Computed values

the reaction Mo(N(CH3)2)4(g) + 3 Zn(C2H5)2(g) → Mo(s) + 3 Zn(g) + HN(CH3)2(g) + 15/2 C2H4(g) + 3 HCN(g) + 7 H2(g)
functional: optB88-vdW//rev-vdW-DF2
remark: this method missed its lab check, putting depositions too far uphill
electronic reaction energy: 11.74 eV
reaction free energy with each gas at 1 bar (200 °C): -1.37 eV
reaction free energy with each gas at 1 bar (300 °C): -3.69 eV
reaction free energy with each gas at 1 bar (400 °C): -6.01 eV

the reaction PO* → O* + P* on Si-terminated Mo3Si(110)
functional: harmonic transition-state theory on r²SCAN+rVV10//rev-vdW-DF2
remark: the same calculation in rev-vdW-DF2 missed its lab check on barriers; the saddle has no imaginary mode on a rigid slab
log10 of the forward rate constant in s⁻¹ (200 °C): 11.2
log10 of the forward rate constant in s⁻¹ (300 °C): 11.5
log10 of the forward rate constant in s⁻¹ (400 °C): 11.7
log10 of the backward rate constant in s⁻¹ (300 °C, per site at unit coverages): 3.9